First-principles data

compound; symmetry; system; theory; remark; surface energy [J/m2]
Mo3IrPt2; P2/m; (001) surface, 13.3 Å film; r2SCAN+SOC; doubtful: it includes the strain energy of another functional's geometry; 2.48
HfTiV2N4; R3m; (11-20) surface plane, 7.5 Å slab; MACE-MPA-0 (machine-learned potential); -; 1.96